Ga4P3Bi in R3m | TPSS | density of states within about 0.2 eV of the Fermi level: 0.129 states/eV per atom
V2TiSiC4 in #156 | r²SCAN | density of states within about 0.2 eV of the Fermi level: 0.464 states/eV per atom